Task: estimate the r²SCAN+rVV10 result for the band of the C-O stretch of O bonded to C and Ru (2 modes per cell) at the reacting site after the step W(CO)5* → W(CO)4* + CO* (earlier: W(CO)6 dissociates at its bond to CO) on bare Ru(0001) (1.0 nm² cell) (remark: such values missed their lab check in r2SCAN+rVV10; the product may have lower forms).
Answer: position of the band's lowest-lying mode in the harmonic approximation 1519 cm^-1 and harmonic frequency ω of the band's highest-frequency mode 1534 cm^-1